Simulation summary

HSE06-D3(BJ)//r²SCAN+rVV10 predicts that (cyclopentadienyl)trimethoxohafnium adsorbed on a full inhibitor layer of acetic acid (bound by AcOH + OH* → C2H3O2* + H2O; 6.7 per nm²) on amorphous HfO2 with 6.7 OH per nm² (1.19 nm² cell) (remark: not checked against measurements; one patch of a glass that a learned potential made) has an adsorption energy for molecular (undissociated) adsorption, negative if favorable of -0.85 eV. r²SCAN+rVV10 gives the reaction Ta(NMe2)5 → Ta(NMe2)4* + NMe2* (Ta(NMe2)5 = pentakis(dimethylamido)tantalum) at a full inhibitor layer of aniline (bound by aniline → C6H6N* + ½ H2; 2.7 per nm²) on clean (110) facet of W (1.48 nm² of surface per supercell) a QTAIM charge of the reacting W atom at the transition state of 0.30 e, a QTAIM charge of the reacting Ta atom at the transition state of 2.50 e and a QTAIM charge of the reacting N atom at the transition state of -1.16 e.